Compound	System	Method	Remark	Piezoelectric tensor component e31 [C m⁻²]	Piezoelectric tensor component e32 [C m⁻²]	Piezoelectric tensor component e15 [C m⁻²]	Piezoelectric tensor component e24 [C m⁻²]
Hf₀.₅Zr₀.₅O₂ (polar orthorhombic, No. 29) doped with Sc and P on 6.25% and 6.25% of the cation sites respectively	stress-free, one Hf₁₄Zr₁₄Sc₂P₂O₆₄ SQS, monodomain, 1 = long axis, 3 = polarization direction with fluorite as the nonpolar reference	DFT (PBEsol)	not checked against measurements; linear only in small strains	-0.82	-1.33	0.15	0.81